Computed values

Within HSE06+D3, BiFSe2Sr (P4/nmm, no. 129) is found to have a calculated least direct gap of 0.91 eV, a calculated band gap with spin-orbit coupling of 0.39 eV, a density of 6.54 g/cm³ and an energy above competing phases of 18 meV/atom.

Within HSE06 hybrid DFT, Ba2PrGaS5 (Fmmm) (remark: 4f levels left out) is found to have a calculated least direct gap of 2.49 eV and a calculated band gap with spin-orbit coupling of 2.48 eV.

Within HSE06 hybrid DFT, CsEuMo2O8 (Pccm) is found to have a calculated least direct gap of 3.16 eV.

Within HSE06 hybrid DFT, K2Mg(CO3)2 (dipotassium magnesium dicarbonate) (R-3m, no. 166) is found to have a calculated least direct gap of 6.17 eV.

Within HSE06 hybrid DFT, CdBe2Se3 (Fdd2) is found to have a calculated least direct gap of 3.38 eV.

orthorhombic ZnSnN2 (Pna21) was studied in HSE06 hybrid DFT, where its calculated least direct gap equals 1.33 eV and its calculated band gap with spin-orbit coupling equals 1.33 eV.

Within HSE06 hybrid DFT, Ba2TaN3 (C2/c) is found to have a calculated least direct gap of 2.99 eV.

Experiment gives GaN (P63mc) a band gap of 3.3 eV (298 K) and a band gap of 3.4 eV (wurtzite, at Γ). wurtzite gallium mononitride was studied in HSE06 hybrid DFT, where its calculated least direct gap equals 3.16 eV and its calculated band gap with spin-orbit coupling equals 3.16 eV.

Within HSE06 hybrid DFT, ordered Hf0.5Zr0.5O2 (P-1, no. 2) is found to have a calculated least direct gap of 5.44 eV and a calculated band gap with spin-orbit coupling of 5.38 eV.

the calcium silver gallium telluride Ca2AgGaTe4 (I-42m, no. 121) was studied in HSE06 hybrid DFT, where its calculated least direct gap equals 2.23 eV.

C2O6SrZn (R-3, no. 148) was studied in HSE06 hybrid DFT, where its calculated least direct gap equals 6.83 eV and its calculated band gap with spin-orbit coupling equals 6.12 eV.

Within r2SCANh, hexagonal antiperovskite Ba3SbN (P63/mmc) is found to have a calculated least direct gap of 1.60 eV, a calculated band gap with spin-orbit coupling of 1.49 eV, a density of 5.46 g/cm³ and an energy above competing phases of -122 meV/atom.

Within HSE06 hybrid DFT, the calcium tin oxide Ca3Sn2O7 (Cmc21, no. 36) is found to have a calculated least direct gap of 4.52 eV, a calculated band gap with spin-orbit coupling of 4.50 eV, a density of 5.00 g/cm³ and an energy above competing phases of 22 meV/atom.

As measured, GaSe (hexagonal) has a band gap of 2.1 eV (300 K, direct). As measured, GaSe (phase not stated) has a smallest direct gap of 2.11 eV (77 K, at zone centre, electroreflectance). Within HSE06 hybrid DFT, γ′-GaSe (R-3m) is found to have a calculated least direct gap of 1.70 eV and a calculated band gap with spin-orbit coupling of 1.67 eV.

Within HSE06 hybrid DFT, TlCa2Cl5 (Cmcm) is found to have a calculated least direct gap of 5.79 eV.

Within HSE06 hybrid DFT, BrCrS4Sb2 (C2/m, no. 12) is found to have a calculated least direct gap of 1.77 eV and a calculated band gap with spin-orbit coupling of 1.74 eV.

Within HSE06 hybrid DFT, α-gadolinium metaborate is found to have a calculated least direct gap of 7.53 eV.

the potassium copper palladium sulfide KCuPdS5 (P21/m, no. 11) was studied in HSE06 hybrid DFT, where its calculated least direct gap equals 2.08 eV.

As3NSn2Zn2 (C2, no. 5) was studied in HSE06 hybrid DFT, where its calculated least direct gap equals 0.28 eV.

GeHgK2Te4 (I-42m, no. 121) was studied in HSE06 hybrid DFT, where its calculated least direct gap equals 1.07 eV and its calculated band gap with spin-orbit coupling equals 0.75 eV.

Within HSE06 hybrid DFT, Hg2MgSSe2 (Cmc21, no. 36) is found to have a calculated least direct gap of 1.28 eV.

Al2MgPo4 (P-3m1, no. 164) was studied in HSE06 hybrid DFT, where its calculated least direct gap equals 0.19 eV.

Measurements on MgSe (F-43m) find a band gap of 4.0 eV (zincblende). Within HSE06 hybrid DFT, zinc blende magnesium selenide is found to have a calculated least direct gap of 3.67 eV and a calculated band gap with spin-orbit coupling of 3.53 eV.

GeS4Zn2 (I-42m, no. 121) was studied in HSE06+D3, where its calculated least direct gap equals 3.77 eV, its calculated band gap with spin-orbit coupling equals 3.75 eV, its density equals 3.83 g/cm³ and its energy above competing phases equals 4 meV/atom.